substitutional C on the Si sublattice with added H, close to the interface of SiO2 on 4H-SiC(11-20), distance 2.3 Å from interface 1 into 4H-SiC
functional: HISS
remark: one site in one model; its depth differs with its charge; the same calculation in HSE06 missed its lab check
+1/0 CTL referenced to the 4H-SiC VBM: 1.53 eV